DFT results

[HSE06 on r²SCAN geometries] amorphous indium-gallium oxide (3:1 In:Ga), In atom (bonded to 6 O; 3.90 Å from the defect) at an O vacancy holding one H (charge +1; as H on metal; the missing O was bonded to 4 In; nearest metals In at 1.9 Å, In at 2.3 Å, In at 2.6 Å, In at 2.8 Å and In at 3.3 Å) (remark: such values missed their lab check, which had only other elements; a learned potential made the glass): ¹¹⁵In NQCC (C_Q) = -310 MHz
[r²SCAN] amorphous indium-zinc oxide (5:1 In:Zn), In atom (bonded to 5 O; 2.48 Å from the defect) at an O vacancy holding one H (charge -1; as H on metal; the missing O was bonded to 4 In; nearest metals In at 1.7 Å, In at 2.4 Å, In at 2.4 Å, In at 2.8 Å and Zn at 3.4 Å) (remark: such values missed their lab check, which had only other elements; a learned potential made the glass; metals trap two of the electrons, and in HSE06 such forms are almost never as stable as charge +1): ¹¹⁵In NQCC (C_Q) = 173 MHz, EFG asymmetry parameter η = 0.39
[HSE06 on r²SCAN geometries] amorphous indium-gallium oxide (2:1 In:Ga), In atom (neighbours O at 2.09, 2.16, 2.16, 2.30 and 2.33 Å; H at 1.80 Å; nearest metal Ga at 3.06 Å; 1.8 Å from the defect) at an O vacancy holding one H (charge -1; as H on metal; the missing O was bonded to 2 In and 2 Ga; nearest metals In at 1.9 Å, Ga at 2.1 Å, In at 2.2 Å, Ga at 2.3 Å and Ga at 3.4 Å) (remark: such values missed their lab check, which had only other elements; a learned potential made the glass; it may ionize in a larger cell; metals trap two of the electrons, and in HSE06 such forms are almost never as stable as charge +1; includes a lasting rearrangement of the glass): ¹¹⁵In NQCC (C_Q) = -287 MHz, EFG asymmetry parameter η = 0.46